Calculated properties

Crystal	Symmetry	System	Method	Remark	Result
orthorhombic ordered Hf0.75Ti0.25O2	Cmmm, orthorhombic	-	hybrid DFT (HSE06)	-	calculated lowest direct bandgap 3.276 eV
tetragonal Ba2CdSe2F2	P-4m2, tetragonal	+3.6% shear strain between [100] and [001]	mBJ	-	calculated lowest direct bandgap 3.168 eV
monoclinic ordered GaI0.5Br0.5	C2/m, monoclinic	-	evGW@r2SCAN	doubtful	calculated lowest direct bandgap 1.442 eV
trigonal Ca2BiI	P3m1, trigonal	-	GW (G0W0@PBE)	-	calculated lowest direct bandgap 2.165 eV
double perovskite LiLa2TaO6	-	-	hybrid DFT (HSE06)	-	calculated lowest direct bandgap 5.672 eV
LiO2Br	P42/ncm	-	DD-RSH-CAM	-	calculated lowest direct bandgap 4.993 eV
monoclinic Cs2PbZn2S4	C2/m, monoclinic	+0.8% biaxial strain in the (001) plane	revPBE0	-	calculated lowest direct bandgap 3.330 eV; 50th-percentile optical transition energy 7.040 eV
GeS2	P3121	-	DFT (r2SCAN)	-	calculated lowest direct bandgap 2.348 eV
monoclinic Y2Zr2S7	C2/m, monoclinic	-	optPBE-vdW	-	calculated lowest direct bandgap 1.758 eV
tetragonal Ag4CuAuNb2Te8	I-4m2, tetragonal	-	hybrid DFT (HSE06)	-	calculated lowest direct bandgap 1.789 eV
rhombohedral Mg5Be2Se3Te4	R3m, rhombohedral	-	hybrid DFT (HSE06)	-	calculated lowest direct bandgap 2.549 eV
monoclinic ordered Mg0.375Cd0.25Zn0.375O	Cm, monoclinic	-	optB88-vdW	-	calculated lowest direct bandgap 0.735 eV
trigonal La2SiBr2	P-3m1, trigonal	-	HSE06+D3(BJ)	-	calculated lowest direct bandgap 0.669 eV; hole effective mass (harmonic mean over directions) 0.768 m0
monoclinic Ba2SnTe3	C2/c, monoclinic	-	optB86b-vdW	-	calculated lowest direct bandgap 1.817 eV
monoclinic RbIn2GaI4	P2/m, monoclinic	-	DFT (r2SCAN)	-	calculated lowest direct bandgap 2.086 eV
C4H7BrINTe2	Cc	-	hybrid DFT (HSE06)	-	calculated lowest direct bandgap 2.781 eV; hole effective mass (harmonic mean over directions) 2.299 m0
SrAsP2	P-1	-	DFT (r2SCAN)	-	calculated lowest direct bandgap 1.150 eV
NaAlSiSe4	I-4	-	DFT-PBEsol	-	calculated lowest direct bandgap 2.873 eV
rhombohedral CdHfF6	R-3, rhombohedral	on the lattice of CoHfF6	hybrid DFT (HSE06)	-	calculated lowest direct bandgap 8.410 eV
monoclinic SnPt4S10	C2/m, monoclinic	at 6 GPa	HSE06+D3(BJ)	-	calculated lowest direct bandgap 1.091 eV
triclinic Li2HAsS4	P1, triclinic	on the lattice of Li2HPS4	B3LYP	-	calculated lowest direct bandgap 3.582 eV
monoclinic Bi3SbTe3	P2_1/m, monoclinic	on the lattice of Bi3SbSe3	WC	doubtful: the gap is so narrow that the bands may be crossed or inverted	calculated lowest direct bandgap 0.331 eV
monoclinic PbCd2SeTe2	Cm, monoclinic	-	hybrid DFT (HSE06)	-	calculated lowest direct bandgap 2.184 eV
Cs2SnH5F	I4mm	-	hybrid DFT (HSE06)	-	calculated lowest direct bandgap 3.497 eV; 50th-percentile optical transition energy 9.182 eV